Computed values

[r2SCAN] RbCO2N4 (P-1) (remark: or more): average electron effective mass = 50.00 m₀
[HSE06 with spin-orbit coupling where it matters] AlICl2 (C2/m, no. 12), carriers: electrons: average electron effective mass = 0.53 m₀
[r2SCAN, without spin-orbit coupling, over all directions] TiSb12O20 (I23, no. 197): average electron effective mass = 1.00 m₀
[r2SCAN, without spin-orbit coupling, over all directions] Ca4Bi2O (I4/mmm, no. 139): average electron effective mass = 0.27 m₀
[HSE06 with spin-orbit coupling where it matters, over all directions] chalcopyrite ZGP, carriers: electrons: average electron effective mass = 0.38 m₀
[r2SCAN+rVV10, without spin-orbit coupling, over all directions] SrY2Se4 (Pnma, no. 62): average electron effective mass = 0.53 m₀
[r2SCAN] Zn3BeS4 (R3m, no. 160): average electron effective mass = 0.24 m₀
[HSE06 with spin-orbit coupling where it matters, over all directions] AgMgGaSe3 (Cm, no. 8): average electron effective mass = 0.17 m₀
[r2SCAN, without spin-orbit coupling, over all directions] perovskite SrHfS3 (Pnma): average electron effective mass = 0.46 m₀
[r2SCAN] MgZn3Se4 (P-43m): average electron effective mass = 0.15 m₀
[r2SCAN+rVV10, without spin-orbit coupling, over all directions] ScIn3S6 (R3): average electron effective mass = 0.51 m₀
[HSE06 with spin-orbit coupling where it matters, over all directions] Cd2SnSiAs4 (I-4): average electron effective mass = 0.07 m₀
[r2SCAN, without spin-orbit coupling, over all directions] lithium chloride (LiCl) (P63mc, no. 186): average electron effective mass = 0.53 m₀
[HSE06 with spin-orbit coupling where it matters, over all directions] half-Heusler TiPtGe (F-43m): average electron effective mass = 1.46 m₀
[HSE06 with spin-orbit coupling where it matters, over all directions] Ag2InBSe4 (I-4, no. 82): average electron effective mass = 0.14 m₀
[r2SCAN, without spin-orbit coupling, over all directions] SrBi2O6 (P-31m, no. 162): average electron effective mass = 0.44 m₀